Calculated properties

GGA-PBEsol gives ZrTiSi2 (Amm2) a relative total energy (Pmn21 phase taken as zero) of 22.81 meV per atom, a Hill-averaged Poisson ratio of 0.243, a speed of sound (longitudinal, polycrystalline) of 7.384 km s⁻¹, an isotropic aggregate VS of 4.301 km s⁻¹ and a Debye temperature from elastic constants of 563.9 K.